Computed values

compound  space group  case  functional  remark  result
In2O3 with an amorphous structure  -  reaction In-O + H2 → In-H + H-O of one molecule with one In-O bond, at one 2.05 Å In–O bond chosen for a low-energy product, with the attacked In bonded to 5 O and the leaving O bonded to 3 In at 100° and 141° to the bond, in the product  r2SCAN+rVV10  a learned potential made the glass; other bonds change too; reducing the cations instead may be far more favourable; the attacked bond doesn't fully break  d(In–O) between the attacked and leaving atoms 2.30 Å; separation between the In under attack and the incoming molecule's attacking H 1.74 Å; d(H_attacking–H_transferred) 3.31 Å; distance between the leaving O and the transferred H 1.06 Å
amorphous In-Ga-Zn oxide (In:Ga:Zn = 1:2:1)  -  O atom (of those within 4 Å) whose 1s level changes most at an O vacancy (charge 0)  HSE06 ΔSCF on r2SCAN geometries  not checked against measurements; a learned potential made the glass; some sites include a lasting rearrangement of the glass  mean core-level binding-energy shift ΔE_B of O 1s (4 sites bonded to 1 In and 2 Ga, zero at the O average of the defect-free film) 0.17 eV; mean O 1s core-level binding-energy shift over the 9 sites bonded to 1 In, 1 Ga and 1 Zn (relative to the O mean in the defect-free film) -0.34 eV; mean O 1s core-level binding-energy shift over the 3 sites bonded to 1 In, 1 Ga and 2 Zn (relative to the O mean in the defect-free film) -0.17 eV
SiH2(NHtBu)2 adsorbed on Si(111), with one Cl on each top Si atom  -  molecular adsorbate, areal density 0.65 nm⁻²  r2SCAN+rVV10  -  substrate deformation energy E_def,sub 0.00 eV; ΔE_def of the adsorbate 0.07 eV; adsorbate-surface interaction energy E_int at the adsorbed geometry -0.57 eV; nonlocal dispersion component of E_ads -0.42 eV
zinc-blende GaAs  F-43m  N on As's site next to Sn on Ga's site, charge 0, spin 1/2, about C3v symmetry, nucleus: N with 3 Ga at 2.03 Å and 1 Sn at 2.37 Å, part of the defect and with the most spin  r2SCAN on HSE06 geometries  a mean over unlike nuclei or directions  ¹⁴N nuclear quadrupole coupling constant -0.41 MHz; integrated spin magnetization in the atom's Voronoi volume 0.201 electrons
MoS2  -  lattice Mo atom given an initial recoil energy, 2H phase, one run with a 42.8 eV PKA bonded to 6 S atoms, 150-atom cell at 0 K, r2SCAN+rVV10 lattice constants, PKA launched ~3° off [-1010] and 38° from the vector to a bonded neighbour, aimed 1.5 Å wide of the S atom 1.9 Å in front  r2SCAN molecular dynamics  -  time of maximum E_pot 74.4 fs; recoil atom displacement at peak potential energy 2.95 Å; minimum Mo–Mo distance reached in the cell 1.90 Å; Mo–S distance of closest approach in the simulation cell 1.80 Å; minimum S–S distance reached in the cell 1.78 Å
fluorinated α-Al2O3(0001), with 15.3 bridging F per nm², then modified (O replaced by 2 F: 4.4 per nm²)  -  recoil ejection of AlF from the surface, kick along the outward normal to the group AlF as a whole with ligands that it shared with its neighbours, which has 5 Al-F and 1 F-Al bonds to the surface and whose Al lies 1.17 Å below the highest atom, 1.37 nm² cell at 0 K  r2SCAN molecular dynamics  not checked against measurements  estimated outward kinetic energy E_k retained by AlF3 after ejection by a recoil of 10.09 eV 0.38 eV; estimated outward kinetic energy E_k retained by AlF3 after ejection by a recoil of 13.03 eV 4.13 eV; estimated outward kinetic energy E_k retained by AlF3 after ejection by a recoil of 21.72 eV 9.90 eV
supported Zn cluster of 6 atoms on α-SiO2(101) (cristobalite) with 4.9 single SiOH/nm²  -  lowest-energy structure found, unreacted with the surface  PBEsol  the same calculation in r2SCAN+rVV10 missed its lab check  −E_form per atom of the adsorbed cluster, relative to isolated adatoms (positive = stable) 0.37 eV; E/atom above the bulk metal 1.15 eV; cohesive energy per atom of the adsorbed cluster, including its bonding to the surface, vs. free atoms (positive = bound) 0.43 eV; energy required to break up into separate 4- and 2-atom clusters on the surface 0.48 eV; energy required to break up into separate 3- and 3-atom clusters on the surface 1.08 eV
amorphous multicomponent oxide with In, Ga and Zn cations in a mole ratio of 5:1:3  -  O atom (bonded to 1 In, 1 Ga and 1 Zn; 2.80 Å from the defect) at interstitial H (charge -1; as H on metal; nearest metals In at 1.8 Å, In at 1.9 Å, Zn at 2.8 Å, Ga at 2.9 Å and Zn at 3.2 Å)  r2SCAN  such values missed their lab check; a learned potential made the glass; usually not the lowest form at this charge  ¹⁷O quadrupolar coupling constant C_Q 4.13 MHz; electric-field-gradient (EFG) asymmetry η 0.35